Computed values

Within r²SCAN, monoclinic Li5MgHf18N24 in Cm, no. 8 is found to have a volume of 11 Å³/atom. Within r2SCAN+rVV10, MgBe5Pd2Te8 in P-4m2 is found to have a volume of 25 Å³/atom.